Computed values

Formula  Case  Method  Remark  Minimum energy thermochemically required for the reaction at 0 K [eV]
gas-phase dissociative ionization e⁻ + C5Me5 → C9H12 (SMILES CC1=C(C)C(C)=C(C)[C]1) + CH3⁺ + 2 e⁻  parent molecule: pentamethylcyclopentadienyl radical  B2GP-PLYP-D3(BJ)//ωB97X-D3(BJ)  not checked against measurements  14.22
gas-phase electron-impact dissociative ionization WCl₅(SH) + e⁻ → Cl⁺ + WCl₄(SH) + 2e⁻  -  B2GP-PLYP-D3(BJ)//ωB97X-D3(BJ)  not checked against measurements  14.91
gas-phase ion-pair formation e⁻ + CF3CH=CHCF3 → CF3CHCH⁻ + CF3⁺ + e⁻  parent molecule: (E)-1,1,1,4,4,4-hexafluoro-2-butene  B2GP-PLYP-D3(BJ)//ωB97X-D3(BJ)  not checked against measurements  12.09
Pd⁺ + O₂CH + 2e⁻ product channel in the electron ionization of gas-phase Pd(O₂CH)  -  PBE0-D3(BJ)//ωB97X-D3(BJ)  not checked against measurements  11.19
gas-phase dissociative ionization e⁻ + GaH(OMe) → Ga(OMe)⁺ + H + 2 e⁻  -  PBE0-D3(BJ)//ωB97X-D3(BJ)  not checked against measurements  9.89
gas-phase ion-pair formation e⁻ + Zn(OiPr)2 → Zn(OiPr)⁻ + OiPr⁺ (rearranged) + e⁻  -  r2SCAN-D4//ωB97X-D3(BJ)  not checked against measurements  7.55
gas-phase dissociative ionization e⁻ + SbMe2(NCO) → SbMe(NCO)⁺ + CH3 + 2 e⁻  -  PBE0-D3(BJ)//ωB97X-D3(BJ)  not checked against measurements  10.24
gas-phase dissociative ionization e⁻ + GaMePh → GaMe⁺ + Ph + 2 e⁻  -  r2SCAN-D4//ωB97X-D3(BJ)  not checked against measurements  9.58
Cl⁻ formation from gaseous GaCl(NH₂) by electron-induced ion-pair dissociation, leaving Ga(NH₂)⁺  -  r2SCAN-D4//ωB97X-D3(BJ)  not checked against measurements  7.60
the gas-phase ion-pair formation e⁻ + SiH3(SiMe3) → SiH3⁻ + SiMe3⁺ + e⁻  -  r2SCAN-D4//ωB97X-D3(BJ)  not checked against measurements  8.13
gas-phase dissociative ionization e⁻ + allyl → CH2CHCH⁺ (rearranged) + H + 2 e⁻  parent molecule: allyl radical  PBE0-D3(BJ)//ωB97X-D3(BJ)  not checked against measurements  11.88
gas-phase electron-impact dissociative ionization PF₂ + e⁻ → F⁺ + PF + 2e⁻  -  PBE0-D3(BJ)//ωB97X-D3(BJ)  not checked against measurements  22.46